DFT results

crystal, symmetry, case, theory, remark, result
aqueous cleavage of the Ge-O bond of Ge(GeH3)2(OH)-OGeH3 (a cluster model of germanium's native oxide) by F⁻, -, "3 further explicit waters, etchant at 1 mol/L, associative path", PBE0-D3(BJ)/SMD//B3LYP-D4, this method missed its lab check, "Gibbs energy barrier at 25 °C (largest rise from the reactants or any minimum reached first) 76.0 kJ/mol; log10 of the Eyring rate per bond in s⁻¹ (25 °C, 1 mol/L of etchant) -0.5"
α-In2Se3-type monolayer of Ga2S2Se (S-Ga-S-Ga-Se from the bottom), -, "the polar form is the one with its fourfold metal below, uniform polarization reversal at fixed lattice", PBEsol, not checked against measurements, switching barrier (from the polar form) 120.54 meV per 5-atom cell; switching barrier (back from the reversed form) 90.29 meV per 5-atom cell
"HBr-covered GaAs(110) (8.9 HBr/nm², initially bare)", -, 1.35 nm² cell, r2SCAN+rVV10, "a rebuilt layer, which a real surface needn't reach; from a provisional projection", mean ICOHP of the intact back bonds to Ga before the modification (surface As bonded to 1 H of the added atoms) -5.08 eV; mean ICOHP of the intact back bonds to Ga after the modification (surface As bonded to 1 H of the added atoms) -5.03 eV
bare (10-10) face of beta-Si3N4, -, "C atom (in a molecule with no bond to the surface; bonded to 3 H and Ga; C-Ga 1.88 Å) of intact adsorbed GaMe3, coverage 0.76 per nm²", r2SCAN on r2SCAN+rVV10 geometries, "partly dissociated, with a bond stretched by over 18%; at best metastable, as a reacted form is lower", Bader charge of C (ground state) -0.60 e
"H-covered, 2×2-reconstructed GaP(001) surface", -, "neutral O atom on P's site, one H on each dimer, 1.18 nm² cell", RPBE//r2SCAN+rVV10, r2SCAN+rVV10 missed its lab check; includes a rearrangement of the surface; the dopant has lost some of that site's bonds, segregation energy from the ninth atomic layer to the top atomic layer (a covered site) (negative if favourable) -1.17 eV; segregation energy from the ninth atomic layer to the top atomic layer (a threefold site next to one anion) (negative if favourable) -0.69 eV; segregation energy from the ninth atomic layer to the fifth atomic layer (negative if favourable) -0.27 eV
free-standing (001) slab of tetragonal (P42/nmc) ZrO2 with 6 cation layers, -, "indexed on a 3.6 × 3.6 × 5.2 Å cell, with 2 HCl taken up on each face per 26 Å² cell", r2SCAN+rVV10, not checked against measurements; the bare film is only metastable, "energy change from the bare film (per HCl taken up, negative if favorable) -1.482 eV"
the reaction SiBrI* → SiI* + Br* on Si-terminated ZrSi2(021) (axes c < a < b), -, -, optB88-vdW//rev-vdW-DF2, not checked against measurements, reaction energy (each species adsorbed separately) -0.89 eV
Al3Y, "P6_3/mmc, hexagonal", Cl-vacancy pair (Cl(i)–V(Y)), RPBE + defect scattering theory, not checked against measurements; another form may be the real one, residual resistivity in the dilute limit (averaged over directions) 55.2 μΩ cm per at.%
reaction Rh(MeCp)* → Rh(cyclo[C(CH2)CHCHCHCH])* + H* on Rh(100), -, -, non-spin-polarized r2SCAN+rVV10//rev-vdW-DF2, the same calculation in rev-vdW-DF2 missed its lab check; these minima needn't be the lowest, forward barrier from the local minimum just before the transition state 0.491 eV; reverse barrier from the local minimum just after the transition state 1.012 eV
H-Ge(110) surface with each top Ge atom singly terminated, -, "etch step (*Ge)(*GeH)GeF2 → the surface without it + GeF2(g) (GeF2 leaving; once the site has reacted with 1 HF), 1.36 nm² cell", r2SCAN+rVV10, -, zero-point correction to the activation barrier -0.05 eV; zero-point correction to the reaction energy (to the separated products) -0.06 eV
a-In–Ga–Zn–O with cation ratio In:Ga:Zn = 1:3:6, -, "Ga atom (bonded to 4 O at 1.81 to 1.90 Å), defect-free, quenched sample 5", HSE06 on r2SCAN geometries, such values missed their lab check; a learned potential made the glass, quadrupole coupling C_Q of ⁷¹Ga -10.8 MHz
bare Ir(111), -, "band of the symmetric Ir-O stretch of O bonded to three Ir (one mode per cell) at the reacting site after the step MoO2Cl2 → MoOCl2* + O*, 1.0 nm² cell", PBEsol, the product may have lower forms, mean length of the stretching bonds 2.045 Å